Simulation summary

formula  space group  system  theory  remark  result
NaCl-type YS  -  -  PBE  -  DOS near EF (about ±0.2 eV) 0.460 states/eV per atom; ⟨vF⟩ 8.636 10⁵ m/s; isotropically averaged Drude plasma energy 6.718 eV; directionally averaged resistivity–mean free path product 10.10 10⁻¹⁶ Ω m²
orthorhombic NbW2Mo3  Cmm2, no. 35  -  revPBE  -  DOS near EF (about ±0.2 eV) 0.494 states/eV per atom
NbSbI  P3m1  on the lattice of NbAsI  PBE  -  DOS near EF (about ±0.2 eV) 0.762 states/eV per atom; ⟨vF⟩ 3.951 10⁵ m/s
rhombohedral TiMo2Si2C5  R3m, no. 160  +4.5% uniaxial deformation along [1-100]  PBE  -  DOS near EF (about ±0.2 eV) 0.407 states/eV per atom; E(ε) − E(0) 17.56 meV/atom; longitudinal stress in uniaxial tension (+) or compression (−) 10.60 GPa
CrFeAlSb  P21  -  PBE  doubtful: the average over energy may be far from the value at the Fermi level itself, and can even change the other way  DOS near EF (about ±0.2 eV) 0.567 states/eV per atom; spin polarization around the Fermi energy -34.02 %
tetragonal Ag4VO4  I-4, no. 82  under biaxial strain of -0.5% in the (100) plane  PBE  doubtful  DOS near EF (about ±0.2 eV) 0.198 states/eV per atom
Sn3Ge5  Pm  +1% biaxial strain in the (001) plane, other dimensions held  RPBE  -  DOS near EF (about ±0.2 eV) 0.143 states/eV per atom; E(ε) − E(0) 1.848 meV/atom; avg. in-plane stress (+ = tension) 0.975 GPa
monoclinic SiSI2  C2/m, no. 12  -  PBE  -  DOS near EF (about ±0.2 eV) 0.462 states/eV per atom
orthorhombic VPtNi  Pmmm, no. 47  under biaxial strain of -3% in the (001) plane  LDA  -  DOS near EF (about ±0.2 eV) 0.742 states/eV per atom
RhPt2Pd2Au3  P2/m  -3% biaxial strain in the (001) plane, other dimensions held  LDA  -  DOS near EF (about ±0.2 eV) 1.223 states/eV per atom
Ir  -  -  RPBE  -  DOS near EF (about ±0.2 eV) 0.981 states/eV per atom; ⟨vF⟩ 7.485 10⁵ m/s
alpha-WC  -  +3.6% shear deformation between [1-100] and [11-20]  PBEsol  -  DOS near EF (about ±0.2 eV) 0.143 states/eV per atom; E(ε) − E(0) 9.743 meV/atom; tangential stress 8.710 GPa
rhombohedral RuNiSi4  R-3m, no. 166  -  PBEsol  -  DOS near EF (about ±0.2 eV) 0.353 states/eV per atom
hexagonal TaP  P-6m2, no. 187  -  LDA  -  DOS near EF (about ±0.2 eV) 0.150 states/eV per atom
tetragonal Sr2NbTiO6  P4/mmm, no. 123  -  AM05  -  DOS near EF (about ±0.2 eV) 0.188 states/eV per atom
hexagonal MoAs  P63/mmc, no. 194  -  vdW-DF2  -  DOS near EF (about ±0.2 eV) 0.501 states/eV per atom; ⟨vF⟩ 5.270 10⁵ m/s